PBEsol run on Hf₀.₅Zr₀.₅O₂ in the monoclinic P21/c phase with cation-site fractions of 12.5% Y and 6.25% Ge and a compensating O-site vacancy fraction of 3.12%, 0 GPa, Hf₁₃Zr₁₃Y₄Ge₂O₆₂ quasirandom supercell, single configuration (remark: not checked against measurements) finished: shortest edge length of the pseudo-cubic unit cell = 5.164 Å, intermediate-length cell edge in the pseudocubic setting = 5.190 Å, largest of the three pseudocubic cell lengths = 5.286 Å
scalar-relativistic ωB97M-V run on Ru–Xe pair (neutral atoms, isolated), lowest electronic state found, relative to the separated-atom limit (remark: not checked against measurements) finished: interaction energy at a separation of 0.35 Å = 8922.9 eV, interaction energy at a separation of 0.4 Å = 6164.0 eV, interaction energy at a separation of 0.45 Å = 4456.3 eV, interaction energy at a separation of 0.5 Å = 3315.4 eV, interaction energy at a separation of 0.6 Å = 1892.5 eV, interaction energy at a separation of 0.7 Å = 1096.1 eV
r²SCAN run on AlAs (space group F-43m), in shear on (111) along [11-2], other stresses relaxed finished: shear component of the Cauchy stress at an imposed shear strain of 1.4% = 0.50 GPa, shear component of the Cauchy stress at an imposed shear strain of 3.5% = 1.20 GPa, shear component of the Cauchy stress at an imposed shear strain of 7% = 2.25 GPa, shear component of the Cauchy stress at an imposed shear strain of 10.5% = 3.15 GPa, shear component of the Cauchy stress at an imposed shear strain of 14% = 3.92 GPa, shear component of the Cauchy stress at an imposed shear strain of 17.5% = 4.56 GPa
r²SCAN+rVV10//rev-vdW-DF2 run on reaction Si2H6* → SiH3SiH2* + H* on Si-terminated tetragonal MoSi2(112) precovered with 4.0 N(CH3)2 per nm², A = 1.24 nm² (remark: not checked against measurements) finished: reaction energy at infinite separation of the adsorbed species = -0.49 eV
rev-vdW-DF2 on r²SCAN+rVV10 geometries run on single Bi atom on suspended h-BN monolayer with a tetravacancy centred on one N whose 6 edge atoms are substituted by O (remark: the same calculation in r2SCAN+rVV10 missed its lab check) finished: binding strength at the deepest site, measured from the isolated atom (positive if bound) = 0.22 eV, E_TS − E_free atom for penetration through the sheet = 1.81 eV, ΔE_min (ref. adatom on pristine sheet) = -0.05 eV, transition-state energy for passing through the sheet, relative to an adatom on the pristine sheet = 1.99 eV
r²SCAN run on amorphous Ga-Zn oxide (Ga:Zn = 2:1), O atom (bonded to 2 Ga and 1 Zn; 2.72 Å from the defect) at an O vacancy (charge +2; the missing O was bonded to 1 Ga and 2 Zn; nearest metals Ga at 1.9 Å, Zn at 2.9 Å, Ga at 2.9 Å, Zn at 3.0 Å and Zn at 3.1 Å) (remark: such values missed their lab check; a learned potential made the glass) finished: ¹⁷O quadrupole coupling constant (C_Q) = 5.41 MHz, asymmetry parameter η of the electric field gradient tensor = 0.42
r²SCAN run on nitrogen incorporated in place of oxygen in an amorphous In-Zn-O network (In-to-Zn ratio of 1 to 1), O site, original bond lengths 1.96 Å (Zn), 2.02 Å (In), 2.14 Å (In) (remark: a learned potential made the glass; not checked against measurements, and a related check on crystals missed; a single hole may be bound too weakly; one site in one model) finished: (0/+1) charge transition level below the CBM = 0.47 eV, (-1/0) charge transition level below the CBM = -0.11 eV, (0/+1) charge transition level above the VBM = 0.53 eV, (-1/0) charge transition level above the VBM = 1.12 eV
a collision-limit estimate on r²SCAN-D4//PBE0-D3(BJ) run on the gas-phase reaction GaMe2(SiH3) → GaMe2 + SiH3 (remark: not checked against measurements) finished: log10(k∞,max/s⁻¹) at 200 °C = -12.3, log10(k∞,max/s⁻¹) at 300 °C = -7.1, log10(k∞,max/s⁻¹) at 400 °C = -3.5
vdW-DF2 run on MeNH2 adsorbed on TiN(111), with a full layer of NH in the places of the next N, molecularly adsorbed at 1.08 per nm² (remark: not checked against measurements; an idealized termination) finished: adsorption energy, defined as E(adsorbate/surface) − E(surface) − E(free adsorbate) = -0.27 eV
LDA on r²SCAN+rVV10 geometries run on shorted metal-ferroelectric-metal structure of Pca2_1 Hf₀.₅Zr₀.₅O₂(111) with Ru(0001) as top and bottom electrodes, 6 cation planes thick, ordered alloy, hcp Ru strained to fit the film, abrupt single-domain model, polarization counted from cubic fluorite, with 1/2 N added for each outermost cation at its top interface (remark: not checked against measurements) finished: difference in average electron barrier height of the two interfaces (polarization up minus down) = -0.04 eV, areal energy difference ΔE/A (polarised up minus polarised down) = -0.48 J/m^2
HSE06-D3(BJ)//r²SCAN+rVV10 with a ωB97M-V cluster correction run on α-cristobalite SiO₂(101) surface with 4.9 single silanols/nm², etch step (*O)3Si(SH) + H2O(g) → (*O)2Si(OH)(SH) + *OH (H2O breaking the Si-O back bond), in-plane cell area of 1.63 nm² (remark: r2SCAN+rVV10 missed its lab check on barriers) finished: intrinsic activation barrier (referenced to the adsorbed reactants) = 1.88 eV, barrier height relative to the separated reactants = 1.32 eV, reverse activation barrier = 0.35 eV
PBEsol run on lanthanum- and gadolinium-doped Pca2_1 Hf₀.₅Zr₀.₅O₂ with the two dopants on 3.12% and 3.12% of the cation sites respectively and 1.56% of the O sites vacant for charge compensation, 0 GPa, Hf₁₅Zr₁₅LaGdO₆₃ quasirandom supercell, single configuration, single domain, 1-axis on the long axis, 3-axis on the polarization vector as defined from cubic fluorite (remark: not checked against measurements) finished: piezoelectric modulus e33 = -1.50 C/m2, piezoelectric modulus e31 = -1.37 C/m2, piezoelectric modulus e32 = -1.67 C/m2, piezoelectric modulus e15 = -0.21 C/m2, piezoelectric modulus e24 = 0.68 C/m2
HSE06+rVV10 on r²SCAN+rVV10 geometries run on Pd adatom on a free-standing 1T-PtSe₂ monolayer with a nearest-neighbour Se divacancy across the layer, one vacancy in the top and one in the bottom face, landing site, 46 atoms in the sheet supercell finished: top filled electronic level, measured from the vacuum level on the side where the atom sits = -5.69 eV, bottom empty electronic level, measured from the vacuum level on the side where the atom sits = -4.52 eV
HSE06 (relaxed in HSE06) run on an interstitial N2 molecule in amorphous In-Ga-Zn oxide (In:Ga:Zn = 2:1:3), at a site beside a void where it rests at charge 0 as an N2 molecule, with N bonded to no metal, and N bonded to Zn at 2.48 Å, Fermi level at the conduction band minimum, against N2 gas (remark: a learned potential made the glass; not checked against measurements; without dispersion; one site in one model) finished: charged-state formation energy (q = 0) = 2.20 eV
r²SCAN on r²SCAN+rVV10 geometries run on gaseous tetrafluoroethylene (C2F4), F atom (bonded to C; one of 4 alike), isolated-molecule calculation finished: ground-state partial charge on F from Bader analysis = -0.65 e, final-state Bader charge of F, including the core-hole charge = 0.09 e
r²SCAN run on InGaZnO₄ (space group P2/m), N interstitial, Ga and Zn ordered in rows, charge 0, C1 but nearly Cs symmetry, local vibrational mode: the 2nd highest of 2, an asymmetric Ga-N-In stretch (remark: its lab check passed, but had no case like this) finished: change in harmonic vibrational frequency on ¹⁵N labelling of the ¹⁴N atom of the defect = -21.1 cm^-1
dielectric-dependent range-separated hybrid r²SCAN run on Se-site Br in free-standing 1T-ZrSe₂ single layer finished: favoured charge state q for E_F in the middle of the gap = 1 e, most positive stable charge state = 1 e, smallest stable q (signed) = 0.00 e
harmonic transition-state theory on r²SCAN+rVV10//rev-vdW-DF2 run on the reaction CH3NCH* → CH3N* + CH* on Si-terminated C49-TiSi2(021) (axes a < c < b) (remark: the same calculation in rev-vdW-DF2 missed its lab check on barriers) finished: 200 °C forward rate constant, log10(k/s⁻¹) = 5.4, 300 °C forward rate constant, log10(k/s⁻¹) = 6.7, 400 °C forward rate constant, log10(k/s⁻¹) = 7.6, 300 °C reverse rate constant per site at unit coverages, log10(k/s⁻¹) = -3.9
PBE0-D3(BJ)//ωB97X-D3(BJ) run on O⁻ production by DEA to gas-phase AsO₂I with AsOI as the neutral fragment (remark: not checked against measurements) finished: thermodynamic threshold energy at 0 K = 1.55 eV
HSE06 ΔSCF on r²SCAN geometries run on amorphous multicomponent oxide with In, Ga and Zn cations in a mole ratio of 2:1:1, In atom (neighbours O at 2.04, 2.08, 2.10 and 2.34 Å; H at 1.88 Å; nearest metal Ga at 3.14 Å; 1.88 Å from the defect) at an O vacancy holding two H (charge +2; as one H on metal and a hydroxyl; the missing O was bonded to 4 In; nearest metals In at 2.0 Å, In at 2.3 Å, In at 2.4 Å, In at 2.7 Å and In at 3.6 Å) (remark: not checked against measurements; a learned potential made the glass; without the cell's charged background, about 0.2 eV higher per unit of positive charge) finished: In 3d chemical shift in binding energy, referenced to the average of all In sites in the defect-free film = 0.17 eV
CCSD(T)//ωB97X-D3(BJ) run on dissociation of SnH₂Br₂ into SnH₂Br and Br in the gas phase (remark: not checked against measurements) finished: BDE(0 K) = 3.31 eV
ωB97M(2)//PBE0-D3(BJ) run on gas-phase reaction PtF5 → PtF4 + F (remark: not checked against measurements; spin-orbit coupling is treated only roughly) finished: bond dissociation energy at 298 K (as an enthalpy) = 134.3 kJ/mol
r²SCAN-D4//ωB97X-D3(BJ) run on gas-phase dissociative electron attachment e⁻ + ZnCl(Me-amd) → Zn(Me-amd)⁻ (rearranged) + Cl, Me-amd: N,N'-dimethylacetamidinato (remark: not checked against measurements) finished: thermodynamic threshold energy at 0 K = 3.35 eV
r²SCAN with semicore states run on amorphous multicomponent oxide with In, Ga and Zn cations in a mole ratio of 3:1:2, Ga atom (bonded to 4 O at 1.80 to 1.90 Å), defect-free, melt-quenched sample 3 (remark: such values missed their lab check; a learned potential made the glass) finished: ⁷¹Ga QCC (C_Q) = -17.8 MHz